Computed values

1. Y2FeSi2 (Immm): DFT (r2SCAN) mean Bader basin volume (Y) 16.3 Å³, mean Bader basin volume (Fe) 18.6 Å³, mean Bader basin volume (Si) 23.4 Å³
2. TaV2Ir (P42/mmc): DFT (r2SCAN) permittivity at 633 nm (ε1) -4.8, permittivity at 633 nm (ε2) 41
3. Al2DyNi (Cmcm, orthorhombic): DFT (r2SCAN) states at the Fermi level per eV per atom of its element (Dy 5d) 0.62, states at the Fermi level per eV per atom of its element (Ni 3d) 0.25, states at the Fermi level per eV per atom of its element (Al 3p) 0.27
4. MnO6Sr2W (P2_1/c, monoclinic): r2SCAN+U electrons per atom (filled shells, Mn 3d) 5.2, band centre from the valence band top (filled shells, Mn 3d) -2.26 eV, electrons per atom (filled shells, W 5d) 3.0, band centre from the valence band top (filled shells, W 5d) -5.46 eV, electrons per atom (filled shells, O 2p) 5.1, band centre from the valence band top (filled shells, O 2p) -3.49 eV
5. C14H16O5 (P-1, triclinic): hybrid DFT (HSE06) calculated least direct gap 4.45 eV, calculated band gap with spin-orbit coupling 4.44 eV
6. BMg2Rh2 (Cmmm, orthorhombic): DFT (r2SCAN) states at the Fermi level 0.19 per eV per atom
7. ScY (Cm, monoclinic): DFT (r2SCAN) electrons per atom (filled shells, Y 4d) 2.2, band centre from the Fermi level (filled shells, Y 4d) -1.01 eV, electrons per atom (filled shells, Sc 3d) 1.7, band centre from the Fermi level (filled shells, Sc 3d) -0.77 eV
8. Hf2Sb3Sn (P-4m2, tetragonal): DFT (r2SCAN) mean Bader charge (Hf) 1.48 e, mean Bader charge (Sn) -0.33 e, mean Bader charge (Sb) -0.87 e
9. Ag2CrF8 (P-1, triclinic): DFT (r2SCAN) hole mass (at 4° from c) 2.0 m_e, hole mass (at 22° from [110]) 15 m_e, hole mass (at 17° from [1−10]) 21 m_e
10. C28H32O4S2 (P-1, triclinic): r2SCAN+rVV10 energy above hull 144 meV/atom, cohesive energy 4.84 eV/atom, density 1.39 g/cm³
11. Hf2MgZr (P4mm, tetragonal): DFT (r2SCAN) electrons per atom (filled shells, Hf 5d) 3.1, band centre from the Fermi level (filled shells, Hf 5d) -1.57 eV, electrons per atom (filled shells, Zr 4d) 3.3, band centre from the Fermi level (filled shells, Zr 4d) -1.29 eV
12. Au13Pd2 (P-1, triclinic): DFT (r2SCAN) nearest neighbours (Au–Au) 2.86 Å, nearest neighbours (Pd–Au) 2.86 Å